DFT results

| formula | symmetry | case | functional | remark | surface energy [J/m²] |
|---|---|---|---|---|---|
| La2MgGeO6 | R3 | (10-11) surface | r²SCAN+U | may be polar | 1.63 |
| Sn2Ge | C2/m | (301) surface | r²SCAN | - | 0.84 |